CH2C(C)CO on Ru(10-15)
functional: RPBE//rev-vdW-DF2
remark: the same calculation in rev-vdW-DF2 missed its lab check
formation energy (against CH4(g), H2O(g) and H2(g)): 5.63 eV

O interstitial in low-density amorphous InGaZnO4 (4.75 g/cm³), local structure when q = 0: peroxide unit, O–Ga/O–Zn = 1.91/2.03 Å for one O and 1.89/2.20 Å for the other, EC − EF = 0, energy referred to ½O2
functional: HSE06 (relaxed in HSE06)
remark: a learned potential made the glass; not checked against measurements, and a related check on crystals missed; one site in one model
formation energy (charge 0): 1.01 eV
formation energy (charge -2): -1.03 eV

CCCHCHCCC adsorbed on Mo(110)
functional: r²SCAN+rVV10//rev-vdW-DF2
remark: the same calculation in rev-vdW-DF2 missed its lab check
formation energy (against CH4(g) and H2(g)): 6.85 eV